First-principles data

Crystal; System; Functional; Remark; Result
hexagonal wurtzite Zn0.67Mg0.33O having Na on 4.17% of its cation sites and compensating vacancies on 2.08% of its O sites; stress-free, one Zn30Mg16Na2O47 SQS, homogeneous ferroelectric reversal along the path through the layered-hexagonal nonpolar reference; DFT (LDA); not checked against measurements; "switching barrier 43.9 meV per formula unit; energy of the reversed state relative to the start, with the dopants left in place 4.7 meV per formula unit; spontaneous polarization (half the charge switched along c) 79.3 μC/cm²"
ZrO2:(Al,F) in the polar Pca2₁ phase, 3.12% cation-site Al and 1.56% anion-site F; zero pressure, single Zr31AlO63F SQS realization, lowest switching path found with all atoms free to move independently, 32 f.u.; r²SCAN+rVV10; not checked against measurements; switching barrier 31.5 meV per formula unit
lanthanum-doped wurtzite Al0.67Sc0.33N (8.33% of cation sites); film orientation (0001), biaxial strain -1%, one Al28Sc16La4N48 SQS, switching path: uniform, via layered hexagonal; HSE06 on r²SCAN+rVV10 geometries; not checked against measurements; switching barrier 367.2 meV per formula unit
ZrO2 (Pca2₁); (111) film, +1% biaxial strain, homogeneous switching via Pbcm with O crossing the cation planes; DFT (LDA); not checked against measurements; "switching barrier 145.5 meV per formula unit; spontaneous polarization (half the charge switched along c) 67.5 μC/cm²"